Calculated properties

- GaN (P63mc) with S on 1.39% of the N sites (6.1×10²⁰ cm⁻³), periodic array of neutral dopants, at the undoped r2SCAN lattice, no spin-orbit coupling: r2SCAN meta-GGA (remark: the same calculation in HSE06 missed its lab check) Fermi level position above the VBM 3.300 eV, blue shift of the absorption edge 1.095 eV, optical effective mass of electrons m*_opt 0.372 m₀, plasma energy Ep without background dielectric screening 1.50 eV
- ZnO:F (P63mc, [F] = 1.2×10²¹ cm⁻³, 2.78% of O sites), periodic charge-neutral doping, pristine r2SCAN lattice constants, SOC not included: HSE06 on r²SCAN geometries (remark: this method missed its lab check) Fermi level position above the VBM 3.543 eV, blue shift of the absorption edge 1.174 eV, optical effective mass of electrons m*_opt 0.441 m₀, plasma energy Ep without background dielectric screening 1.92 eV
- antimony-doped P6₃mc ZnO with 1.39% substitution on the zinc sublattice (5.9×10²⁰ dopant atoms/cm³), ordered doping, neutral 3m-symmetry centers, lattice parameters constrained to undoped r2SCAN values, excluding spin-orbit coupling: r2SCAN meta-GGA (remark: the same calculation in HSE06 missed its lab check; another form is close in energy, and other methods may prefer it) Fermi level position above the VBM 2.192 eV, blue shift of the absorption edge 1.047 eV, optical effective mass of electrons m*_opt 0.427 m₀, plasma energy Ep without background dielectric screening 1.38 eV
- Ge (Fd-3m) with Bi on 1.85% of the Ge sites (8.1×10²⁰ cm⁻³), periodic array of neutral dopants, at the undoped r2SCAN lattice, no spin-orbit coupling, conduction band edge taken at L: LAK on r²SCAN geometries (remark: the same calculation in HSE06 missed its lab check; the sampled k-points may miss some valleys) Fermi level position above the VBM 1.091 eV, blue shift of the absorption edge 0.334 eV, optical effective mass of electrons m*_opt 0.194 m₀, plasma energy Ep without background dielectric screening 2.40 eV
- 3C-SiC (space group F-43m) doped with 1.5×10²¹ cm⁻³ As occupying 3.12% of the Si sites, periodic charge-neutral doping, pristine r2SCAN lattice constants, SOC not included: HSE06 on r²SCAN geometries (remark: this method missed its lab check) Fermi level position above the VBM 2.838 eV, optical effective mass of electrons m*_opt 0.362 m₀, plasma energy Ep without background dielectric screening 2.40 eV
- Ia-3 phase of In₂O₃ in which chlorine substitutes for 4.17% of the oxygen atoms (1.9×10²¹ dopants per cm³), periodic charge-neutral doping, pristine r2SCAN lattice constants, SOC not included: TASK on r²SCAN geometries (remark: the same calculation in HSE06 missed its lab check) Fermi level position above the VBM 4.217 eV, blue shift of the absorption edge 1.582 eV, optical effective mass of electrons m*_opt 0.465 m₀, plasma energy Ep without background dielectric screening 2.38 eV
- InGaZnO4 (R3m) with Ti on 6.25% of the In sites (7.7×10²⁰ cm⁻³), crystal with Ga and Zn in separate layers, periodic array of neutral dopants, at the undoped r2SCAN lattice, no spin-orbit coupling: LAK on r²SCAN geometries (remark: the same calculation in HSE06 missed its lab check; the band is ill-defined, so it's taken as rigid; dopant states pin the Fermi level, so the carrier count is an estimate) Fermi level position above the VBM 2.899 eV, blue shift of the absorption edge 0.926 eV
- InGaZnO4 (R3m) with Ti on 4% of the Ga sites (4.9×10²⁰ cm⁻³), crystal with Ga and Zn in separate layers, periodic array of neutral dopants, at the undoped r2SCAN lattice, no spin-orbit coupling: r2SCAN meta-GGA (remark: the same calculation in HSE06 missed its lab check) Fermi level position above the VBM 2.563 eV, blue shift of the absorption edge 0.821 eV, optical effective mass of electrons m*_opt 0.361 m₀, plasma energy Ep without background dielectric screening 1.37 eV
- H-doped β-Ga₂O₃ (C2/m, 1.67% of O sites substituted, 9.5×10²⁰ cm⁻³), ordered neutral dopants, 3 Ga neighbors (1 tetrahedral), undoped-host lattice (r2SCAN), site sym. m, w/o SOC: LAK on r²SCAN geometries (remark: the same calculation in HSE06 missed its lab check; another form is close in energy, and other methods may prefer it; the Fermi level is uncertain) Fermi level position above the VBM 4.213 eV, blue shift of the absorption edge 0.971 eV
- Si3Ge (P-4m2) with Sb on 4.17% of the Si sites (1.5×10²¹ cm⁻³), ordered alloy, periodic array of neutral dopants, site beside 2 Si and 2 Ge, at the undoped r2SCAN lattice, site symmetry mm2, no spin-orbit coupling: TASK on r²SCAN geometries (remark: the same calculation in HSE06 missed its lab check; another form is close in energy, and other methods may prefer it; the sampled k-points may miss some valleys) Fermi level position above the VBM 1.306 eV, optical effective mass of electrons m*_opt 0.458 m₀, plasma energy Ep without background dielectric screening 2.13 eV
- diamond-structure Si (Fd-3m) in which Sb replaces 0.463% of the atoms (N_Sb = 2.3×10²⁰ cm⁻³), periodic charge-neutral doping, pristine r2SCAN lattice constants, SOC not included: LAK on r²SCAN geometries (remark: the same calculation in HSE06 missed its lab check) Fermi level position above the VBM 1.239 eV, optical effective mass of electrons m*_opt 0.327 m₀, plasma energy Ep without background dielectric screening 0.984 eV
- bulk SiGe (F-43m) in which 0.926% of the germanium sites are occupied by antimony (impurity density 2.2×10²⁰ cm⁻³), ordered alloy, neutral dopants in a periodic supercell, undoped r2SCAN lattice parameters, without SOC: LAK on r²SCAN geometries (remark: the same calculation in HSE06 missed its lab check) Fermi level position above the VBM 1.204 eV, optical effective mass of electrons m*_opt 0.342 m₀, plasma energy Ep without background dielectric screening 0.936 eV
- tin-doped P6₃mc GaN with 2.08% substitution on the gallium sublattice (9.2×10²⁰ dopant atoms/cm³), periodic charge-neutral doping, pristine r2SCAN lattice constants, SOC not included: HSE06 on r²SCAN geometries (remark: this method missed its lab check) Fermi level position above the VBM 4.124 eV, blue shift of the absorption edge 1.093 eV, optical effective mass of electrons m*_opt 0.418 m₀, plasma energy Ep without background dielectric screening 1.74 eV
- 3C-SiC (space group F-43m) doped with 1.8×10²¹ cm⁻³ Sb occupying 3.7% of the Si sites, periodic charge-neutral doping, pristine r2SCAN lattice constants, SOC not included: r2SCAN meta-GGA (remark: the same calculation in HSE06 missed its lab check) Fermi level position above the VBM 2.395 eV, optical effective mass of electrons m*_opt 0.383 m₀, plasma energy Ep without background dielectric screening 2.54 eV
- As-doped 4H-SiC (P6₃mc, 0.781% of Si sites substituted, 3.8×10²⁰ cm⁻³), neutral impurity under periodic boundary conditions, cubic-like (k) site surrounded by 4 C, site-symmetry group 3m, cell held at the undoped r2SCAN lattice, without spin-orbit coupling: TASK on r²SCAN geometries (remark: the same calculation in HSE06 missed its lab check; another form is close in energy, and other methods may prefer it; the Fermi level is uncertain) Fermi level position above the VBM 3.167 eV
- zinc-blende SiC (3C, F-43m) containing 4.5×10²⁰ P atoms/cm³ in place of 0.926% of the Si atoms, periodic charge-neutral doping, pristine r2SCAN lattice constants, SOC not included: r2SCAN meta-GGA (remark: the same calculation in HSE06 missed its lab check) Fermi level position above the VBM 2.009 eV, optical effective mass of electrons m*_opt 0.328 m₀, plasma energy Ep without background dielectric screening 1.37 eV
- Hf-substituted β-Ga₂O₃ (C2/m, Hf on Ga sites, Hf/(Hf+Ga) = 8.33 at.%, 3.2×10²¹ cm⁻³), ordered array of neutral impurities, 6 nearest-neighbor O, pure host's r2SCAN lattice, spin-orbit coupling neglected: HSE06 on r²SCAN geometries (remark: this method missed its lab check) Fermi level position above the VBM 6.016 eV, blue shift of the absorption edge 1.891 eV, optical effective mass of electrons m*_opt 0.570 m₀, plasma energy Ep without background dielectric screening 2.77 eV
- ZnO (P63mc) with Nb on 6.25% of the Zn sites (2.6×10²¹ cm⁻³), periodic array of neutral dopants, at the undoped r2SCAN lattice, no spin-orbit coupling: r2SCAN meta-GGA (remark: the same calculation in HSE06 missed its lab check; the Fermi level is uncertain) Fermi level position above the VBM 2.912 eV, blue shift of the absorption edge 1.899 eV
- GaAs (F-43m) with Si on 6.25% of the Ga sites (1.4×10²¹ cm⁻³), periodic array of neutral dopants, at the undoped r2SCAN lattice, no spin-orbit coupling: LAK on r²SCAN geometries (remark: the same calculation in HSE06 missed its lab check; the sampled k-points may miss some valleys) Fermi level position above the VBM 2.020 eV, blue shift of the absorption edge 0.672 eV, optical effective mass of electrons m*_opt 0.251 m₀, plasma energy Ep without background dielectric screening 2.75 eV
- P-doped 4H-SiC (P6₃mc, 1.0×10²¹ cm⁻³, 2.08% of Si sites substituted), neutral impurity under periodic boundary conditions, cubic-like (k) site surrounded by 4 C, site-symmetry group 3m, cell held at the undoped r2SCAN lattice, without spin-orbit coupling: r2SCAN meta-GGA (remark: the same calculation in HSE06 missed its lab check; another form is close in energy, and other methods may prefer it) Fermi level position above the VBM 2.922 eV, optical effective mass of electrons m*_opt 0.442 m₀, plasma energy Ep without background dielectric screening 1.77 eV
- zirconium-doped P6₃mc ZnO with 1.39% substitution on the zinc sublattice (5.9×10²⁰ dopant atoms/cm³), periodic charge-neutral doping, pristine r2SCAN lattice constants, SOC not included: r2SCAN meta-GGA (remark: the same calculation in HSE06 missed its lab check) Fermi level position above the VBM 2.419 eV, blue shift of the absorption edge 1.324 eV, optical effective mass of electrons m*_opt 0.474 m₀, plasma energy Ep without background dielectric screening 1.85 eV
- Fd-3m silicon host with antimony impurities at 3.12% occupancy of the Si site (1.5×10²¹ cm⁻³), periodic charge-neutral doping, pristine r2SCAN lattice constants, SOC not included: r2SCAN meta-GGA (remark: the same calculation in HSE06 missed its lab check) Fermi level position above the VBM 1.105 eV, optical effective mass of electrons m*_opt 0.367 m₀, plasma energy Ep without background dielectric screening 2.41 eV
- Ti-doped β-Ga₂O₃ (C2/m, 2.5% of Ga sites substituted, 9.5×10²⁰ cm⁻³), ordered array of neutral impurities, 6 nearest-neighbor O, pure host's r2SCAN lattice, spin-orbit coupling neglected: LAK on r²SCAN geometries (remark: the same calculation in HSE06 missed its lab check; dopant states pin the Fermi level, so the carrier count is an estimate) Fermi level position above the VBM 3.448 eV, blue shift of the absorption edge 0.204 eV
- Cl-substituted SnO₂ (P42/mnm, O-site dopant fraction x = 3.12%, N_Cl = 1.7×10²¹ cm⁻³), neutral dopants in a periodic supercell, undoped r2SCAN lattice parameters, C2v site symmetry, without SOC: r2SCAN meta-GGA (remark: the same calculation in HSE06 missed its lab check; another form is close in energy, and other methods may prefer it) Fermi level position above the VBM 3.330 eV, blue shift of the absorption edge 1.780 eV, optical effective mass of electrons m*_opt 0.468 m₀, plasma energy Ep without background dielectric screening 2.25 eV